1. BiSb3Te6 in P21/m, (010) surface, 6.4 Å film: PBEsol electron affinity 4.2 eV
2. Mg2ZnS2Se in Cmc21, (110) surface, 6.0 Å film: HISS electron affinity 2.8 eV
3. TlGaSe₂ in I4/mcm, (100) facet, 11.9 Å thick film: PBEsol electron affinity 5.0 eV
4. Cs2PoCl2Br4 in I4/mmm, (101) surface, 18.8 Å film: HSE06 electron affinity 3.3 eV
5. InAl₃N₂As₂ in P3m1, (11-20) facet, 9.1 Å thick film: HSE12s (remark: doubtful: this k-mesh is coarse for a metal) electron affinity 4.3 eV
6. Ga3Al2P4Sb in Cm, (010) surface, 5.9 Å film: HISS electron affinity 4.8 eV
7. ZnMoO₄ in C2/c, 2D form, layer count 1: vdW-DF2 electron affinity 5.1 eV
8. vacancy-ordered double perovskite Cs₂SnBr₆ in Fm-3m, (111) facet, 6.2 Å thick film: r2SCAN+D3(BJ) electron affinity 4.3 eV
9. SrTiO₃ in R-3, (11-20) facet, 8.0 Å thick film: rev-vdW-DF2 electron affinity 2.4 eV; vs measured: SrTiO3 (Pm-3m): electron affinity 3.9 eV
10. YSc2N3 in Pmmn, (100) surface, 9.7 Å film: optB88-vdW electron affinity 2.8 eV
11. Na₅InO₄ in Pmmn, (010) facet, 7.6 Å thick film: r²SCAN electron affinity 1.9 eV
12. In2Sb4Se4Te5, sheet: HSE06 (remark: doubtful) electron affinity 4.7 eV
13. CdZnS₂ in Pmn2₁, (110) facet, 10.2 Å thick film: PBEsol electron affinity 4.2 eV
14. SbSe₂ in C2/m, 2D form, 2-layer: rMGGAC electron affinity 3.8 eV
15. NaGdSe₂ in R-3m, (11-20) facet, 8.3 Å thick film: HSE06 electron affinity 2.6 eV
16. Mg₂Cd₂Se₃Te in R3m, (11-20) facet, 10.8 Å thick film: r2SCAN+D3(BJ)-ATM electron affinity 3.7 eV